At the PBE level, In₃GaSe₂S₄ (space group No. 1) shows a volume of 23.1 Å³ per atom.